Simulation summary

silver thiophosphate in Pmn2_1, +4.5% shear deformation between [001] and [010]
functional: PET-OMAD-S (machine-learned potential)
energy relative to the unstrained cell: 1.628 meV/atom
shear stress: 0.540 GPa

SnMnF6 in P-1
functional: HSEsol
largest spin moment on one atom: 4.446 μB

Ga2In2P3As in Pm, +1.5% biaxial strain parallel to (001)
functional: SevenNet-l3i5 (machine-learned potential)
volume: 24.8 Å³/atom

cesium hexafluoroosmate(V) in R-3m, uniaxial strain ∥ [1-100]: -0.5%
functional: HSE06
theoretical band gap: 3.65 eV

Hf2AlN in R-3m
functional: LDA
density of states within about 0.2 eV of the Fermi level: 0.333 states/eV per atom
mean Fermi velocity: 4.963 10⁵ m/s

NbHfPbNaO6 in F-43m
functional: r2SCAN
remark: doubtful
hole mass (harmonic mean over directions): 1.688 m_e

ZrP2O6H2 in P-3m1, -1.6% biaxial strain parallel to (0001)
functional: rev-vdW-DF2
remark: doubtful
hole mass (harmonic mean over directions): 1.850 m_e

In9Ir2Ca in P6/mmm, fixed BaIr2In9 cell
functional: vdW-DF-cx
density of states within about 0.4 eV of the Fermi level: 0.337 states/eV per atom

Al2Hf2C3 in C2/m
functional: OFR2
density of states within about 0.2 eV of the Fermi level: 0.269 states/eV per atom

C10H24Cu2N4O8 in P-1, 1 GPa
functional: PBEsol+U+SOC
remark: not the ground state
net moment: 0.04 μB/atom

Ga4Al3N4P3 in Imm2
functional: PBEsol
volume: 14.6 Å³/atom

SnHf2S2Se4 in P3m1, 2 GPa
functional: PET-OMat-S+D3(BJ) (machine-learned potential)
volume: 22.7 Å³/atom

Ni7Mo in Fm-3m
functional: MACE-MPA-0 (machine-learned potential)
longitudinal speed of sound in a polycrystal: 6.067 km/s
transverse speed of sound in a polycrystal: 3.102 km/s
elastic Debye temperature: 459.3 K

Al3PtTi2 in P6_3/mmc, ε_biax = +3% in the (0001) plane, all other strains zero
functional: PBEsol+SOC
density of states within about 0.4 eV of the Fermi level: 0.922 states/eV per atom
largest spin moment on one atom: 0.426 μB
largest orbital moment on one atom, in size: 0.006 μB

Pb2V in P6_222
functional: AM05
remark: not the ground state; doubtful: it includes the strain energy of another functional's geometry
energy of formation: 0.60 eV/atom

RbReF6 in R-3m
functional: PBEsol
density: 4.798 g/cm³
mean distance to the nearest neighbour: 2.024 Å
lattice constant a: 7.756 Å
lattice constant c: 7.687 Å
mean distance from the Rb site to its 12 nearest neighbours: 3.042 Å

PtCoLa2C in P4/mmm
functional: r2SCAN
volume: 20.2 Å³/atom

Co5USi3 in P4/mmm, ε_biax = +2.25% in the (001) plane, all other strains zero
functional: HSE06
spin polarisation near the Fermi level: -3.77 %

Pb3SeTe2 in P-3m1
functional: PBEsol
volume: 31.7 Å³/atom

Ga2CuPS2 in I-4m2, uniaxial strain ∥ [001]: +4.5%
functional: r2SCAN
mean electron mass: 0.17 m_e

In3Al2P2N2As in Pm, +3% uniaxial strain along [001], other dimensions held
functional: PBEsol
energy relative to the unstrained cell: 8.392 meV/atom
uniaxial stress, positive in tension: 4.661 GPa

Ti6N6TeS2 in P-31m
functional: r2SCAN
density of states within about 0.4 eV of the Fermi level: 0.137 states/eV per atom
shear modulus (Hill average): 71.41 GPa
Young's modulus (Hill average): 186.9 GPa
elastic constant C11: 264.6 GPa
elastic constant C12: 143.2 GPa
elastic constant C13: 100.6 GPa

V2KS2O in P4/mmm, ε_biax = +1.6% in the (001) plane, all other strains zero
functional: HSE03
theoretical band gap: 0.00 eV

AgCu2Ga in P4/mmm
functional: OFR2
volume: 13.5 Å³/atom